Simulation summary

Within r2SCAN+rVV10, ZrO2 (Pca2₁) ((111) growth plane, +1% biaxial strain) is found to have an average Bader charge per Zr atom of 2.69 e and an average Bader charge per O atom of -1.35 e.

monoclinic (P21/c) ZrO2 with N on 1.56% of the anion sites and F on 1.56% of the anion sites (σ = 0, Zr32O62NF supercell) was studied in r2SCAN+rVV10, where its average Bader charge per Zr atom equals 2.68 e, its average Bader charge per O atom equals -1.34 e, its average Bader charge per N atom equals -1.69 e and its average Bader charge per F atom equals -0.81 e.

polar orthorhombic ZrO2 (Pca2₁) with N on 3.12% of anion sites, charge-compensated by vacancies on 1.56% of O sites (film orientation: (111), biaxial strain: -2%, cell: Zr32O61N2) was studied in r2SCAN+rVV10, where its average Bader charge per Zr atom equals 2.67 e, its average Bader charge per O atom equals -1.35 e and its average Bader charge per N atom equals -1.69 e.

ZrO2 in the monoclinic P21/c structure with 3.12% O-site vacancies, uncompensated (lattice-matched to the (001) plane of the polar phase at -2% biaxial strain, in its own lowest-energy orientation, Zr32O62 supercell) was studied in r2SCAN+rVV10, where its average Bader charge per Zr atom equals 2.60 e and its average Bader charge per O atom equals -1.34 e.

ZrO2 in the monoclinic P21/c structure with 1.56% O-site vacancies, uncompensated (lattice-matched to the (111) plane of the polar phase at 0% biaxial strain, in its own lowest-energy orientation, Zr32O63 supercell) was studied in r2SCAN+rVV10 (remark: the monoclinic phase is strongly distorted), where its average Bader charge per Zr atom equals 2.65 e and its average Bader charge per O atom equals -1.35 e.